DFT results

According to PBEsol, a slab cut parallel to the (100) plane of CaMn₂NP (about 7 Å thick, orientation given in the ordered crystal's axes, with iron in place of the outermost manganese) has a work function of 3.9 eV.
At the HSE06 level, a slab cut parallel to the (010) plane of Sc₂NiAs (about 9 Å thick, orientation given in the ordered crystal's axes, with platinum in place of the outermost nickel) (remark: doubtful) shows a work function of 4.1 eV.
At the PBEsol level, a slab cut parallel to the (001) plane of MnAl₂Ge (about 8 Å thick, orientation given in the ordered crystal's axes, with indium in place of the outermost aluminum) shows a work function of 4.3 eV.
According to r2SCAN, the (100) surface of YCoGe2 in Cmcm (10.2 Å film) has a work function of 4.2 eV.
At the HSE06 level, the (010) surface of V3W3Mo2 in Immm (6.5 Å film) shows a work function of 4.9 eV.
According to HSE06, the Heusler NbNi₂Sn(110) surface (10.8 Å slab) has a work function of 4.7 eV.
At the r2SCAN level, the (100) surface of ScNiP in Pnma (9.4 Å film) shows a work function of 4.6 eV.
At the r2SCAN level, the Ru₂CoNi(112̄0) surface in #166 (3.9 Å slab) (remark: doubtful) shows a work function of 4.2 eV.